DFT results

[DFT-LDA] AlSc2YN4 (space group P2): theoretical largest energy gap near the Fermi level = 0.524 eV, theoretical E_LUMO − E_HOMO = 0.524 eV
[DFT (PBE)] ZrHfCN (space group Pmn21), V_Zr⁰ center, 32-atom supercell: near-Fermi-level density of states (DOS, window half-width ≈ 0.4 eV) = 0.316 states/eV per atom
[r2SCAN meta-GGA] VLi6Br8 (space group Fm-3m): electron effective mass m* = 1.27 mₑ
[PET-OMat-S (machine-learned potential)] ordered In0.6Al0.4As0.4Sb0.6 (space group Imm2) (remark: without LO-TO splitting): highest Γ-point phonon frequency = 316 1/cm